r²SCAN+rVV10 run on an SnS-type monolayer of SnS, at +2% biaxial strain, in a form that is relaxed from a start with the two planes slid opposite ways, and the metals close together between the chalcogens, on the polar form's lattice (remark: not checked against measurements) finished: energy relative to the polar form = 337.21 meV per 4-atom cell